DFT results

Compound, Case, Method, Remark, Energy of the transition state relative to the gas-phase reactant [eV]
reaction Ru(CH3)Cp(CO)2* → Ru(cyclo[CCHCHCHCH])(CH3)(CO)2* + H* on Ru(0001) precovered with 10.1 O per nm², slab cell with a surface area of 1.59 nm², r2SCAN+rVV10//rev-vdW-DF2, the same calculation in rev-vdW-DF2 missed its lab check on clean surfaces' barriers; any barrier to entering the layer is left out, -0.16
(CH₃)₂NNH₂* → N(CH₃)₂* + NH₂* on CH₂CHCH₂-precovered Mo(110) (2.7 CH₂CHCH₂/nm²), slab cell with a surface area of 1.12 nm², RPBE//rev-vdW-DF2, "the layer rearranges into a higher form than its reference, and a lower one may exist; any barrier to entering the layer is left out", 0.68